DFT results

| Compound | System | Method | Remark | Result |
|---|---|---|---|---|
| Si(110) terminated by one H atom per outermost Si atom | reaction Si-H* + SiMe3(NMe2) → Si-SiMe3* + HNMe2 (ligand exchange on a hydrogen-ended surface), in-plane supercell area 1.25 nm² | ωB97M-V//r2SCAN+rVV10 | not checked against measurements | surface reaction barrier from the adsorbed reactant, E$_{act}$ 1.74 eV; relative energy of the transition state (zero = separated reactants) 1.24 eV; reverse barrier from the adsorbed products 1.23 eV; E$_a$,overall incl. desorption (largest energy increase from any state to a later one) 1.74 eV |
| hydroxylated α-cristobalite SiO$_2$(101) with 4.9 single silanols per nm² | reaction O-Hf(NEt2)3* → O-Hf(NHEt)(NEt2)2* + CH2=CH2 (alkene elimination; following O-H* + Hf(NEt2)4 → O-Hf(NEt2)3* + HNEt2; the grafted Hf is bonded to one O and one OH of the surface), in-plane supercell area 1.63 nm² | ωB97M-V//r2SCAN+rVV10 | not checked against measurements | activation barrier relative to an intermediate 2.93 eV; E$_b$,rev from an intermediate state 1.48 eV |